Simulation summary

compound	symmetry	functional	result
LiCaLaS₃	Pnma	r²SCAN	average QTAIM atomic volume of Li 3.2 Å³; average QTAIM atomic volume of Ca 14.2 Å³; average QTAIM atomic volume of La 20.9 Å³; average QTAIM atomic volume of S 31.0 Å³
Na₃BiO₄	P2/c	r²SCAN	average QTAIM atomic volume of Na 8.1 Å³; average QTAIM atomic volume of Bi 13.2 Å³; average QTAIM atomic volume of O 16.5 Å³
V2WFe	Pmma	r²SCAN	average QTAIM atomic volume of V 10.4 Å³; average QTAIM atomic volume of W 18.6 Å³; average QTAIM atomic volume of Fe 14.6 Å³
Ca₂MgPt₃Si₄	P4̄m2	r²SCAN	average QTAIM atomic volume of Ca 13.2 Å³; average QTAIM atomic volume of Mg 5.7 Å³; average QTAIM atomic volume of Pt 27.2 Å³; average QTAIM atomic volume of Si 16.4 Å³
C₂₄H₁₆Cl₂CuN₂O₄	P1̄	r²SCAN+rVV10	average QTAIM atomic volume of N 13.0 Å³; average QTAIM atomic volume of H 6.0 Å³; average QTAIM atomic volume of Cu 11.2 Å³; average QTAIM atomic volume of C 10.1 Å³; average QTAIM atomic volume of O 15.9 Å³; average QTAIM atomic volume of Cl 31.5 Å³
Sr₂RhIrAl₄	Amm2	r²SCAN	average QTAIM atomic volume of Sr 20.5 Å³; average QTAIM atomic volume of Rh 36.9 Å³; average QTAIM atomic volume of Ir 41.4 Å³; average QTAIM atomic volume of Al 14.4 Å³
K₂SbF₅	P2₁/c	r²SCAN	average QTAIM atomic volume of K 19.5 Å³; average QTAIM atomic volume of Sb 19.3 Å³; average QTAIM atomic volume of F 16.0 Å³
CsGeON	Pca2₁	r²SCAN	average QTAIM atomic volume of Cs 33.0 Å³; average QTAIM atomic volume of Ge 8.8 Å³; average QTAIM atomic volume of O 16.9 Å³; average QTAIM atomic volume of N 15.6 Å³
Al₉CrO₁₂(BO₃)₂	P1	r²SCAN+U	average QTAIM atomic volume of Al 3.4 Å³; average QTAIM atomic volume of Cr 7.6 Å³; average QTAIM atomic volume of B 1.7 Å³; average QTAIM atomic volume of O 15.6 Å³
AgCuSbO4	Imma	r²SCAN+U	average QTAIM atomic volume of Ag 18.9 Å³; average QTAIM atomic volume of Cu 10.9 Å³; average QTAIM atomic volume of Sb 9.4 Å³; average QTAIM atomic volume of O 12.6 Å³
V₆MnFe	P4/mmm	r²SCAN	average QTAIM atomic volume of V 11.7 Å³; average QTAIM atomic volume of Mn 15.3 Å³; average QTAIM atomic volume of Fe 15.9 Å³
MnGe₂O₆	P4₂/mnm	r²SCAN+U	average QTAIM atomic volume of Mn 6.6 Å³; average QTAIM atomic volume of Ge 6.0 Å³; average QTAIM atomic volume of O 10.9 Å³
MgNiRh₄In₂	P4/mmm	r²SCAN	average QTAIM atomic volume of Mg 5.2 Å³; average QTAIM atomic volume of Ni 11.5 Å³; average QTAIM atomic volume of Rh 18.6 Å³; average QTAIM atomic volume of In 14.7 Å³
VPt₆Ga	P4/mmm	r²SCAN	average QTAIM atomic volume of V 9.0 Å³; average QTAIM atomic volume of Pt 16.6 Å³; average QTAIM atomic volume of Ga 10.5 Å³
Ca₇In₂Ga	C2/c	r²SCAN	average QTAIM atomic volume of Ca 19.1 Å³; average QTAIM atomic volume of In 67.9 Å³; average QTAIM atomic volume of Ga 62.4 Å³
Fe₄Rh₅Au	P4/mmm	r²SCAN	average QTAIM atomic volume of Fe 10.2 Å³; average QTAIM atomic volume of Rh 16.2 Å³; average QTAIM atomic volume of Au 17.9 Å³
Rb2SiTe2S	P-1	r²SCAN+rVV10	average QTAIM atomic volume of Rb 30.7 Å³; average QTAIM atomic volume of Si 11.7 Å³; average QTAIM atomic volume of Te 56.1 Å³; average QTAIM atomic volume of S 37.4 Å³
TaNi12Ga3	P4/mmm	r²SCAN	average QTAIM atomic volume of Ta 12.1 Å³; average QTAIM atomic volume of Ni 11.3 Å³; average QTAIM atomic volume of Ga 11.1 Å³
Ba₂SrIrO₆	Fm3̄m	r²SCAN	average QTAIM atomic volume of Ba 24.3 Å³; average QTAIM atomic volume of Sr 14.6 Å³; average QTAIM atomic volume of Ir 10.2 Å³; average QTAIM atomic volume of O 14.0 Å³
C18H17ClO2S	P-1	r²SCAN+rVV10	average QTAIM atomic volume of C 9.9 Å³; average QTAIM atomic volume of H 6.6 Å³; average QTAIM atomic volume of O 15.7 Å³; average QTAIM atomic volume of S 15.5 Å³; average QTAIM atomic volume of Cl 32.1 Å³
Ni₅Sn₃	C2/c	r²SCAN	average QTAIM atomic volume of Ni 12.4 Å³; average QTAIM atomic volume of Sn 17.4 Å³
La₃PtCu	C2/m	r²SCAN	average QTAIM atomic volume of La 28.7 Å³; average QTAIM atomic volume of Pt 32.4 Å³; average QTAIM atomic volume of Cu 24.6 Å³
C₁₄H₉F₅N₂O₂	P2₁	r²SCAN+rVV10	average QTAIM atomic volume of C 8.7 Å³; average QTAIM atomic volume of H 4.7 Å³; average QTAIM atomic volume of O 16.0 Å³; average QTAIM atomic volume of N 16.5 Å³; average QTAIM atomic volume of F 14.7 Å³
SrY₂Ru	P4/mmm	r²SCAN	average QTAIM atomic volume of Sr 28.8 Å³; average QTAIM atomic volume of Y 29.1 Å³; average QTAIM atomic volume of Ru 34.1 Å³
CaFe3Ge2	P63/mmc	r²SCAN	average QTAIM atomic volume of Ca 14.2 Å³; average QTAIM atomic volume of Fe 13.4 Å³; average QTAIM atomic volume of Ge 22.4 Å³
C₁₆H₁₁F₃O	P1̄	r²SCAN+rVV10	average QTAIM atomic volume of C 9.8 Å³; average QTAIM atomic volume of H 6.4 Å³; average QTAIM atomic volume of O 17.0 Å³; average QTAIM atomic volume of F 15.5 Å³
alpha-CaAlF5	C2/c	r²SCAN	average QTAIM atomic volume of Ca 11.5 Å³; average QTAIM atomic volume of Al 3.0 Å³; average QTAIM atomic volume of F 15.3 Å³
Ca₈As₅I	I4̄	r²SCAN+rVV10	average QTAIM atomic volume of Ca 14.7 Å³; average QTAIM atomic volume of As 41.0 Å³; average QTAIM atomic volume of I 42.2 Å³
AgScTe₂	R3̄m	r²SCAN+rVV10	average QTAIM atomic volume of Ag 20.3 Å³; average QTAIM atomic volume of Sc 12.0 Å³; average QTAIM atomic volume of Te 36.6 Å³
SrRu2P2	I4/mmm	r²SCAN	average QTAIM atomic volume of Sr 18.6 Å³; average QTAIM atomic volume of Ru 17.2 Å³; average QTAIM atomic volume of P 19.6 Å³
P	Amm2	r²SCAN+rVV10	average QTAIM atomic volume of P 21.4 Å³
Y4ScIn3	R-3m	r²SCAN	average QTAIM atomic volume of Y 19.5 Å³; average QTAIM atomic volume of Sc 20.0 Å³; average QTAIM atomic volume of In 39.8 Å³